beta-gallium sesquioxide, Ga-site Tc, charge +3, spin 1/2, on the Ga site with 4 O at a mean 1.84 Å, about Cs symmetry, nucleus: O with 1 Tc at 1.76 Å and 2 Ga at 1.97 to 2.23 Å, 1.76 Å from the atom with the most spin, mean of 2 alike / PBEsol on HSE06 geometries / isotropic ¹⁷O hyperfine coupling a: -0.53 MHz / axial ¹⁷O hyperfine coupling b (A∥ = a + 2b): -13.6 MHz / quadrupole coupling eQVzz/h of ¹⁷O: -3.05 MHz / net spin on the atom (in its Voronoi cell): 0.076 electrons
alpha-aluminum(III) oxide, complex of Al-site Hf and Al-site La, charge +2, spin 1/2, about C1 symmetry, nucleus: O with 4 Al at 1.83 to 1.97 Å, 2.73 Å from the atom with the most spin / HSE / isotropic ¹⁷O hyperfine coupling a: -4.17 MHz / axial ¹⁷O hyperfine coupling b (A∥ = a + 2b): -4.84 MHz / quadrupole coupling eQVzz/h of ¹⁷O: 2.17 MHz / field-gradient asymmetry η: 0.65 / net spin on the atom (in its Voronoi cell): 0.026 electrons / net s spin on the atom (in its PAW sphere): 0.001 electrons
cubic Y2O3 [Ia-3], Ge on Y's site next to Ge on Y's site, charge -1, spin 1/2, on the Y site with 6 O at a mean 2.28 Å and the Y site with 6 O at a mean 2.28 Å, about C1 symmetry, nucleus: O with 1 Ge at 1.84 Å and 3 Y at 2.35 to 2.44 Å, 1.84 Å from the atom with the most spin / r2SCAN on HSE06 geometries (remark: this charge is never the stable one; in a test radical the isotropic part was over 25% off the all-electron value) / isotropic ¹⁷O hyperfine coupling a: -58.2 MHz / axial ¹⁷O hyperfine coupling b (A∥ = a + 2b): -13.9 MHz
baddeleyite-type hafnium(IV) oxide, complex of Hf-site Lu and Hf-site Ti, charge +2, spin 3/2, about C1 symmetry, nucleus: O with 1 Ti at 2.12 Å and 2 Hf at 2.24 to 2.29 Å, with the most spin / HSE / isotropic ¹⁷O hyperfine coupling a: -16.1 MHz / axial ¹⁷O hyperfine coupling b (A∥ = a + 2b): -41.5 MHz / quadrupole coupling eQVzz/h of ¹⁷O: -13.9 MHz / field-gradient asymmetry η: 0.26 / net spin on the atom (in its Voronoi cell): 0.842 electrons / net s spin on the atom (in its PAW sphere): 0.012 electrons
periclase (magnesium monoxide), complex of O-site N and Mg-site Na, charge +3, spin 1/2, about C1 symmetry, nucleus: O with 6 Mg at 1.89 to 2.22 Å, 2.98 Å from the atom with the most spin / HSE / isotropic ¹⁷O hyperfine coupling a: -0.76 MHz / axial ¹⁷O hyperfine coupling b (A∥ = a + 2b): -1.35 MHz / quadrupole coupling eQVzz/h of ¹⁷O: 0.42 MHz / field-gradient asymmetry η: 0.58 / net spin on the atom (in its Voronoi cell): 0.006 electrons / net p spin on the atom (in its PAW sphere): 0.005 electrons
hafnium zirconate (HfZrO4) [Pc, no. 7], complex of Hf-site W and an interstitial H atom, polar orthorhombic phase, Hf and Zr in alternate (001) planes, charge -2, spin 1/2, about C1 symmetry, nucleus: O with 1 Hf at 2.04 Å, 1 W at 2.06 Å, 1 Zr at 2.06 Å and 1 H at 2.20 Å, 2.06 Å from the atom with the most spin / DD-PBE0 on HSE06 geometries / isotropic ¹⁷O hyperfine coupling a: 1.65 MHz / axial ¹⁷O hyperfine coupling b (A∥ = a + 2b): -5.84 MHz / quadrupole coupling eQVzz/h of ¹⁷O: -2.89 MHz / net spin on the atom (in its Voronoi cell): 0.043 electrons
alpha-quartz silicon(IV) oxide [P3_221, no. 154], complex of Si-site Mg and an interstitial Na atom, charge 0, spin 1/2, about C1 symmetry, nucleus: O with 2 Si at 1.62 Å, 2.6 Å from the atom with the most spin / DD-PBE0 on HSE06 geometries / isotropic ¹⁷O hyperfine coupling a: -9.50 MHz / axial ¹⁷O hyperfine coupling b (A∥ = a + 2b): -4.94 MHz / quadrupole coupling eQVzz/h of ¹⁷O: -5.43 MHz / net spin on the atom (in its Voronoi cell): 0.025 electrons
monoclinic zirconium(IV) oxide, Zr-site Cd, charge -1, spin 1/2, about C1 symmetry, nucleus: O with 2 Zr at 2.10 to 2.15 Å, 1 O at 2.39 Å and 1 Cd at 2.48 Å, with the most spin / PBEsol on HSE06 geometries (remark: this charge is never the stable one) / isotropic ¹⁷O hyperfine coupling a: -22.7 MHz / axial ¹⁷O hyperfine coupling b (A∥ = a + 2b): -81.7 MHz / quadrupole coupling eQVzz/h of ¹⁷O: -9.32 MHz / net spin on the atom (in its Voronoi cell): 0.540 electrons
wurtzite ZnO [P63mc], Ag on Zn's site next to a vacancy of Zn, charge +1, spin 1, about C1 symmetry, nucleus: O with 1 Ag at 1.89 Å and 2 Zn at 1.92 to 1.93 Å, 3.67 Å from the atom with the most spin / DD-PBE0 on HSE06 geometries (remark: the ground state is unsure) / isotropic ¹⁷O hyperfine coupling a: 0.42 MHz / axial ¹⁷O hyperfine coupling b (A∥ = a + 2b): 6.18 MHz / quadrupole coupling eQVzz/h of ¹⁷O: -10.1 MHz / net spin on the atom (in its Voronoi cell): -0.013 electrons
anatase titanium(IV) oxide [I4_1/amd, no. 141], Ti-site Ni, charge +2, spin 1, about C2 symmetry, nucleus: O with 3 Ti at 1.91 to 2.00 Å, 2.72 Å from the atom with the most spin, mean of 2 alike / PBEsol on HSE06 geometries (remark: a lower, rearranged state exists) / isotropic ¹⁷O hyperfine coupling a: -2.89 MHz / axial ¹⁷O hyperfine coupling b (A∥ = a + 2b): -4.72 MHz / quadrupole coupling eQVzz/h of ¹⁷O: -1.11 MHz / net spin on the atom (in its Voronoi cell): 0.059 electrons
antiferrodistortive strontium titanium trioxide, Ti-site Mo, charge +1, spin 1/2, about C1 symmetry, nucleus: O with 1 Mo at 1.89 Å, 1 Ti at 2.10 Å and 2 Sr at 2.72 to 2.73 Å, 1.89 Å from the atom with the most spin / DD-PBE0 on HSE06 geometries (remark: some of the distortion may be the host's own) / isotropic ¹⁷O hyperfine coupling a: 2.13 MHz / axial ¹⁷O hyperfine coupling b (A∥ = a + 2b): -1.36 MHz / quadrupole coupling eQVzz/h of ¹⁷O: -0.47 MHz / net spin on the atom (in its Voronoi cell): -0.012 electrons